DFT results

| formula | space group | functional | oxygen K-edge XANES linear dichroic signal [Mb] | redshift of the first oxygen K-edge peak from the conduction band onset by the Bethe-Salpeter equation [eV] |
|---|---|---|---|---|
| Ag2VO2(PO4) | C2/m | BSE on r2SCAN | 1.53 | 1.3 |
| LaTa2SbO9 | Cmcm | BSE on r2SCAN | 1.47 | 0.7 |
| CeHf7O16 (cerium hafnium oxide) | P1 | BSE on r2SCAN | 1.79 | 1.6 |
| NaSr3NbO6 (sodium strontium niobium oxide) | R-3c | BSE on r2SCAN | 0.41 | 2.0 |
| PbFCl-type ZrOS | - | BSE on r2SCAN | 1.08 | -2.2 |
| ZrSnO4 (zirconium tin oxide) | P2/c | BSE on r2SCAN | 1.35 | 0.5 |
| wolframite InNbO4 | - | BSE on r2SCAN | 2.64 | 1.5 |
| Ba3Ge2B6O16 | P-1 | BSE on r2SCAN | 4.58 | 2.6 |
| Sr6Nb2O11 (strontium niobium oxide) | P1 | BSE on r2SCAN | 4.56 | 1.4 |
| BaGe2O5 | Cmce | BSE on r2SCAN | 2.74 | -0.3 |
| CO2-III | - | BSE on r2SCAN | 5.97 | 6.1 |
| SrBi2O6 (strontium bismuth oxide) | P-31m | BSE on r2SCAN | 1.63 | 0.6 |
| HoAlO3 (holmium aluminum oxide) | Pnma | BSE on r2SCAN | 1.40 | 0.6 |